At the PET-OMat-S (machine-learned potential) level, LiCu2 (space group I4/mmm) shows a lowest optical phonon at the zone centre (negative if imaginary) of 172.2 cm⁻¹.